Calculated properties

Compound; Method; Remark; Result
AlHF2 adsorbed on the Al/Ir termination of IrAl(110); rev-vdW-DF2; a bond is so stretched that an adsorbate may be little more than its pieces; "closest Al(ads)–Ir(surf) contact 2.45 Å; shortest bond between an Al atom of the adsorbate and an Al atom of the surface 2.72 Å; closest F(ads)–Al(surf) contact 1.93 Å; closest H(ads)–Ir(surf) contact 1.64 Å; longest Al–F bond in the adsorbed species 1.80 Å"
AlF3 adsorbed on Ir(111); rev-vdW-DF2; -; "closest Al(ads)–Ir(surf) contact 2.54 Å; closest F(ads)–Ir(surf) contact 2.29 Å; longest Al–F bond in the adsorbed species 1.75 Å"